r²SCAN run on beta-Li2TiO3 [C2/c] finished: shear modulus = 79.8 GPa, Young modulus = 196 GPa
r²SCAN run on Cu3Mo4Te8Br3 [R3] finished: shear modulus = 16 GPa, Young modulus = 44 GPa
r2SCAN+rVV10 run on CaGa2As2 [R-3m, No. 166] finished: shear modulus = 44.9 GPa, Young modulus = 109 GPa
r2SCAN+U run on wolframite-type FeNbO4 finished: shear modulus = 77.6 GPa, Young modulus = 206 GPa
r2SCAN+rVV10 run on TlCd2AuTe3 [Cmcm, No. 63] finished: shear modulus = 13 GPa, Young modulus = 35.2 GPa
GGA-PBE run on RuIr2Zn [P-6m2, No. 187] finished: shear modulus = 126 GPa, Young modulus = 325 GPa
r²SCAN run on KCaF3 [Pm-3m] finished: shear modulus = 28 GPa, Young modulus = 72 GPa
r²SCAN run on Th2ReOs3 [Amm2, No. 38] finished: shear modulus = 39.3 GPa, Young modulus = 111 GPa
r²SCAN run on Au3In [R-3m] finished: shear modulus = 14 GPa, Young modulus = 41 GPa
r2SCAN+rVV10 run on AlAsO3 [P21/c, No. 14] finished: shear modulus = 27 GPa, Young modulus = 61 GPa
r²SCAN run on TiRe3B2 [Fmm2] finished: shear modulus = 150 GPa, Young modulus = 392 GPa
r²SCAN run on ScCu4Al [F-43m] finished: shear modulus = 67 GPa, Young modulus = 173 GPa
r²SCAN run on CaLaAu2Ge2 [P-3m1] finished: shear modulus = 35 GPa, Young modulus = 91 GPa
r2SCAN+rVV10 run on RbTlTe2 [I4/mcm, No. 140] finished: shear modulus = 12 GPa, Young modulus = 30 GPa
r²SCAN run on CsSiI3 [R3m, No. 160] finished: shear modulus = 7 GPa, Young modulus = 17 GPa
r²SCAN run on Li4TiO4 [Cmcm] finished: shear modulus = 45.7 GPa, Young modulus = 117 GPa